DFT results

rhombohedral Mo6Ni7 (R-3m, #166)
functional: r2SCAN meta-GGA
K0: 260 GPa

α-MoO3
functional: r2SCAN+U
K0: 43 GPa

triclinic Li3Ga(BO3)2 (P-1, #2)
functional: r2SCAN meta-GGA
K0: 73 GPa

tetragonal Rb2K2OCl2 (I4/mmm, #139)
functional: r2SCAN+rVV10
K0: 20 GPa

perovskite TbVO3 (Pnma, #62)
functional: r2SCAN+U
K0: 200 GPa

Al2S3 (R-3m)
functional: r2SCAN+rVV10
K0: 47 GPa

orthorhombic GdDyC4 (Cmmm, #65)
functional: DFT (PBEsol)
K0: 122 GPa

rhombohedral LiGe3SbTe5 (R3m, #160)
functional: r2SCAN meta-GGA
K0: 32 GPa

rhombohedral Bi2MgSnO6 (R3, #146)
functional: r2SCAN meta-GGA
K0: 93 GPa

orthorhombic SrV2O5 (Pmmn, #59)
functional: r2SCAN+U
K0: 71 GPa

orthorhombic Pd5In2Al (Pbam, #55)
functional: r2SCAN meta-GGA
K0: 152 GPa

monoclinic SbTeSe4 (P2/m, #10)
functional: r2SCAN+rVV10
K0: 34 GPa

Ag2ZnSnSe3S (Cm)
functional: r2SCAN+rVV10
K0: 58 GPa

hexagonal Sc2AlHf2N3 (P63/mmc, #194)
functional: r2SCAN meta-GGA
K0: 183 GPa

hexagonal TbNi2Al (P63/mmc, #194)
functional: r2SCAN meta-GGA
K0: 98 GPa

triclinic (NO2)8Pd(AsF6)7F6 (P-1, #2)
functional: r2SCAN+rVV10
K0: 21 GPa

trigonal LiOs2O6 (P321, #150)
functional: r2SCAN meta-GGA
K0: 215 GPa

Cs2SiCl6 (Fm-3m)
functional: r2SCAN+rVV10
K0: 16 GPa

monoclinic Pb2SiSe4 (P21/c, #14)
functional: r2SCAN meta-GGA
K0: 15 GPa

monoclinic CsSb2F7 (C2/c, #15)
functional: r2SCAN meta-GGA
K0: 18 GPa

Ba2ThO4 (Pbca)
functional: r2SCAN meta-GGA
K0: 92 GPa

orthorhombic MgV2O5 (Cmcm, #63)
functional: r2SCAN meta-GGA
K0: 111 GPa

tetragonal ZrVGe (I4/mmm, #139)
functional: r2SCAN+rVV10
K0: 137 GPa

trigonal Ti5OsNb18O36 (P3, #143)
functional: r2SCAN+U
K0: 157 GPa